{"compound": "Si on Hf's site with added H near the interface of amorphous HfO2 on amorphous InGaZnO4", "system": "2.6 Å into the amorphous HfO2 from interface 1", "method": "hybrid DFT (HSE06)", "remark": "one site in one model; shallow levels aren't counted; includes a wider rearrangement of the stack; its depth differs with its charge", "stable charge state q at E_F = E_V (amorphous InGaZnO4) [e]": 3, "charge state of lowest formation energy at the conduction band minimum of amorphous InGaZnO4 [e]": 1}
{"compound": "F-terminated α-cristobalite SiO2(101) (4.9 F/nm²)", "system": "Cl atom (bonded to Ta; Cl-Ta 2.23 Å) of intact adsorbed TaCl5, at a coverage of 0.61/nm²", "method": "HSE06 ΔSCF on r2SCAN+rVV10 geometries", "remark": "not checked against measurements", "core-level Cl 2p3/2 binding-energy shift relative to Cl bonded to Ta in gaseous TaCl5, a mean over 5 such atoms [eV]": 0.14}
{"compound": "a-Ga-Zn-O (cation ratio Ga:Zn = 1:1)", "system": "Zn atom (bonded to 4 O; 3.50 Å from the defect) at an O vacancy holding two H (charge 0; as two H on metals; the missing O was bonded to 2 Ga and 1 Zn; nearest metals Ga at 1.8 Å, Ga at 1.9 Å, Zn at 2.4 Å, Zn at 2.6 Å and Ga at 3.4 Å)", "method": "HSE06 on r2SCAN geometries", "remark": "such values missed their lab check; a learned potential made the glass; includes a lasting rearrangement of the glass", "⁶⁷Zn quadrupolar coupling constant C_Q [MHz]": 14.5}
{"compound": "uncovered Co(0001) surface", "system": "reaction BCl3 → BCl2* + Cl* (dissociative adsorption), periodic surface cell, 0.84 nm²", "method": "rev-vdW-DF2//r2SCAN+rVV10", "remark": "not checked against measurements", "adsorption energy before reaction, E(adsorbed) − E(separated) [eV]": -1.25, "overall reaction energy, from the separated reactants to the product [eV]": -1.75}
{"compound": "substitutional N on an O site near the amorphous HfO2/amorphous InGaZn4O7 interface", "system": "distance to interface 2 = 5.5 Å, in a-HfO2, Hf coordination number 4", "method": "hybrid DFT (HSE06)", "remark": "one site in one model; this method missed its lab check", "a_iso (14N, atom with the most spin, q = 0) [MHz]": 21.0}
{"compound": "gallium nitride (GaN)", "system": "Mn_Ga-Be_Ga associate, charge -1, spin 2, about Cs symmetry, nucleus: Ga with 4 N at 1.94 to 1.97 Å, 3.1 Å from the atom with the most spin, mean of 2 alike", "method": "DD-PBE0 on HSE06 geometries", "e²qQ/h for ⁶⁹Ga [MHz]": 5.72, "integrated spin magnetization in the atom's Voronoi volume [electrons]": 0.009}
{"compound": "ferroelectric TaLiO3", "space_group": "R3c", "system": "Pt_Li center", "method": "r2SCAN with HSE06 band edges", "remark": "spin-orbit coupling matters here, and is left out; less sure for a partly filled d or f shell; an unsure finite-size correction; the carriers may be the host's own; a charge may not be stable; the host's gap is unsure", "(6+/5+) level relative to the valence band maximum [eV]": 0.44, "(6+/5+) level's depth below the conduction band minimum [eV]": 5.00, "(5+/4+) level relative to the valence band maximum [eV]": 0.60, "(5+/4+) level's depth below the conduction band minimum [eV]": 4.84, "(4+/3+) level relative to the valence band maximum [eV]": 0.82, "(4+/3+) level's depth below the conduction band minimum [eV]": 4.62}
{"compound": "H2Se adsorbed on bare monoclinic ZrO2(-111)", "system": "coverage 0.75 per nm², reacted: split into SeH (on Zr) and H (on O), 1 Se-H bond opened", "method": "HSE06-D3//r2SCAN+rVV10", "remark": "not checked against measurements; other products may be lower", "reaction energy for chemisorption from the gas, with reaction at the surface (negative = exothermic) [eV]": -1.83}
{"compound": "amorphous W48B12N40", "system": "melt-quenched", "method": "r2SCAN on PBEsol geometries", "remark": "some light atoms bonded to each other; not fully relaxed; a learned potential made the glass", "electronic DOS N(ε_F) per atom [states/(eV atom)]": 0.33}
{"compound": "monoclinic Hf0.75Zr0.25O2, space group P21/c, with Si substituted on 6.25% of the cation sublattice", "system": "0 GPa, Hf23Zr7Si2O64 quasirandom supercell, single configuration", "method": "DFT (LDA)", "remark": "not checked against measurements", "calculated bandgap (counting any defect levels) [eV]": 3.87}
{"compound": "W(110) (clean surface)", "system": "N atom (bonded to C and N, and to 2 W of the surface) of intact adsorbed benzotriazole, at a coverage of 0.88/nm²", "method": "RPBE ΔSCF on r2SCAN+rVV10 geometries", "remark": "not checked against measurements", "core-level N 1s binding-energy shift (relative to N bonded to N and C in gaseous benzotriazole, after adding the adsorbate-free surface's work function) [eV]": -0.76}
{"compound": "gaseous FeCp(SiH3)(CO)", "system": "name: carbonyl(cyclopentadienyl)(silyl)iron", "method": "G0W0@ωB97X-D3(BJ)//ωB97X-D3(BJ)", "remark": "not checked against measurements", "negative of the energy of occupied level 25 relative to vacuum, counted from the highest, degenerate levels grouped [eV]": 18.4, "negative of the energy of occupied level 26 relative to vacuum, counted from the highest, degenerate levels grouped [eV]": 18.7, "negative of the energy of occupied level 27 relative to vacuum, counted from the highest, degenerate levels grouped [eV]": 22.9, "negative of the energy of occupied level 28 relative to vacuum, counted from the highest, degenerate levels grouped [eV]": 27.4, "negative of the energy of occupied level 29 relative to vacuum, counted from the highest, degenerate levels grouped [eV]": 34.4}